First-principles data

Within r2SCAN + T-matrix and Boltzmann transport, an Y-on-Ga substitution (Y(Ga)) in ZnInGaO4 (zinc indium gallium oxide) (R3m) (direction-averaged, ordered cell, neutral charge state, n_def = 1×10^20 cm^-3) (remark: this method missed its lab check; the real, disordered material conducts heat much less well) is found to have a phononic thermal conductivity k_ph at 200 K of 37.3 W/mK, a phononic thermal conductivity k_ph at 400 K of 15.9 W/mK and a phononic thermal conductivity k_ph at 600 K of 10.2 W/mK.